Li₃MgPd₂Si₂ (#115) by DFT (r2SCAN) => lowest of the three principal plasma energies 6.78 eV, flat-surface solar absorptance 24 %, localised surface plasmon Q factor (−ε1/ε2) for 633 nm light 4.33, reflectivity R(λ = 633 nm) 87 %, T_vis (daylight, 10 nm thick film) 78 %
rhombohedral CsPbF₃ by the Wannier-Mott model (on r2SCAN's masses and permittivity) => Wannier–Mott exciton Rydberg energy Ry* 0.573 eV, exciton Bohr radius (Wannier-Mott model) 4.4 Å
YSbBr6 (C2) by HSE06+D3 => theoretical E_gap 3.7 eV
CuZnSb (#216) by DFT (r2SCAN) => average volume per atom 18 Å3/atom
Sr₄SiI₄ (#12), spin-restricted by r2SCAN+rVV10 => average volume per atom 40 Å3/atom
YSc₂B₂N₃ (#65) by DFT (PBEsol) => density 4.61 g/cm^3, N(EF) 0.20 per eV per atom
RbBiCl₂F₂ (#63) by r2SCAN+rVV10 => signed distance to the hull of all other phases (positive above) 30 meV per atom
Lu₂CBr₂ (#166) by HSE06+D3 => theoretical minimum vertical gap between the valence and conduction bands 1.80 eV, density 8.09 g/cm^3
ThAgSbO (#129) by r2SCAN with spin-orbit coupling => signed inversion gap at the r2SCAN level (positive if normal, negative if inverted) 0.15 eV
RhCuH₂ (#166) by DFT (r2SCAN) => density 8.19 g/cm^3, crystal binding energy relative to isolated atoms 3.46 eV/atom, N(EF) 0.244 per eV per atom
Li₅S₂Cl (#156) by DFT (r2SCAN) => average volume per atom 17 Å3/atom
Ta₃N₄ (#221) by DFT (PBEsol) => magnetic moment per atom 0.0 μB per atom
NaCaPd₂H₄ (#123) by DFT (r2SCAN) => average volume per atom 11 Å3/atom
LuOI (#12) by r2SCAN+D4 => εs 12
Sc₃Ni₂PtBi₃ (#119) by r2SCAN+rVV10 => enthalpy of formation -0.8 eV/atom
Zr₃B₄C (#166) by PBEsol, at 300 K with vibrations => finite-temperature volume V at 300 K (DFT-PBEsol, vibrations included) 10.85 Å3/atom
Sc₂Cr₃O₁₂ (#198) by r2SCAN, of the electrons alone, at long wavelengths => RI 1.859, refractive index anisotropy (Δn) 0.000
LiSbN₂ (#26) by r2SCAN+rVV10 => density 5.08 g/cm^3, signed distance to the hull of all other phases (positive above) 179 meV per atom, crystal binding energy relative to isolated atoms 3.59 eV/atom
Hf₂TiS₆ (#162) by r2SCAN+rVV10 (remark: without LO-TO splitting) => highest Γ-point phonon frequency 343 1/cm
ScCoB₂ (#62) by r2SCAN, Reuss's bound at 300 K => bulk modulus in the Reuss approximation at T = 300 K from the r2SCAN meta-GGA 193.1 GPa
Fe3Ge (Pm-3m) by DFT (r2SCAN) => magnetic moment per atom 1.9 μB per atom; vs measured: saturation moment per atom 1.65 μB (cubic L1_2 (ε1), 0 K)
LaBiHI₂ (#166) by DFT (r2SCAN) => enthalpy of formation -1.2 eV/atom
SbF₃ (#40) by r2SCAN+D3 => enthalpy of formation -2.5 eV/atom; vs measured: formation enthalpy -216.5 kcal/mol
Tl₄Nb₂O₇ (#164) by DFT (r2SCAN) => magnetic moment per atom 0.0 μB per atom
K₃PtGe₄ (#59) by DFT (r2SCAN) => magnetic moment per atom 0.0 μB per atom
CsBaLuF₆ (#146) by DFT (r2SCAN) => optical dielectric constant 2.03, lowest zone-center optical phonon frequency 3 1/cm, top of the phonon spectrum at Γ with the LO–TO correction applied 515 1/cm
alpha-Fe₂O₃ (#167) by DFT (r2SCAN) => magnetic moment per atom 0.0 μB per atom; vs measured: saturation moment per atom 0.002 μB (α (hematite), in a saturating field, along perpendicular to [111], weak ferromagnetic moment of canted antiferromagnet)
RbIn(OH)₄ (#5) by DFT (r2SCAN) => density 4.02 g/cm^3, signed distance to the hull of all other phases (positive above) 25 meV per atom, crystal binding energy relative to isolated atoms 3.77 eV/atom
NaBiSe₂ (#141) by hybrid DFT (HSE06) => theoretical minimum vertical gap between the valence and conduction bands 1.05 eV
LiGaCl₄ (#82) by DFT (r2SCAN) => average volume per atom 27 Å3/atom
BaSrYH₇ (#8) by r2SCAN+rVV10 => magnetic moment per atom 0.0 μB per atom
PaHO (F-43m) by DFT (r2SCAN) => average volume per atom 13 Å3/atom